Computed values

When N on As's site at the perfect screw dislocation in gallium monoarsenide (space group F-43m) (Burgers vector 1/2⟨110⟩, line along ⟨110⟩, core structure: glide set, reconstructed with a double period, one defect per 16.0 Å of line) is calculated with r2SCAN, the distance from N to its nearest atom (in the bulk, charge 0) is 2.07 Å, the Löwdin charge of N (in the bulk, charge 0) is -0.71 e and the relaxation volume (in the bulk, charge 0) is -29.3 Å³.